Computed values

We ran r²SCAN ΔSCF on an O atom (neighbours Zn at 2.04 Å (which has 4 O), In at 2.08 Å (4 O), In at 2.29 Å (6 O), In at 2.45 Å (5 O); 2.83 Å from the defect) at an O vacancy holding one H (charge +1; as H on metal; the missing O was bonded to 1 In and 2 Zn; nearest metals Zn at 2.0 Å, In at 2.1 Å, Zn at 2.3 Å, Ga at 2.8 Å and Ga at 3.0 Å) in glassy InGaZnO4 (remark: not checked against measurements; a learned potential made the glass; without the cell's charged background, about 0.2 eV higher per unit of positive charge) and found that its O 1s chemical shift in binding energy, referenced to the average of all O sites in the defect-free film is -0.24 eV.